Computed values

PET-OMat-S (machine-learned potential) gives hexagonal Ti2VS3 in #182 a VRH shear modulus G of 97.29 GPa, a modulus of elasticity (Hill average) of 232.7 GPa, a highest Γ-point phonon frequency of the simulation cell of 382.8 1/cm, an energy relative to the composition-weighted average of TiS and VS in their P63/mmc forms of 5.195 meV atom⁻¹, a Poisson's ratio νH in the Hill approximation of 0.196 and a longitudinal sound velocity vl (polycrystalline) of 7.415 km/s.
HSE06 gives BaZnO2 in P3121 a VRH shear modulus G of 37.17 GPa, a modulus of elasticity (Hill average) of 98.23 GPa, an elastic stiffness c11 of 140.6 GPa, an elastic stiffness c12 of 73.27 GPa, an elastic stiffness c13 of 66.32 GPa and an elastic stiffness c33 of 132.6 GPa.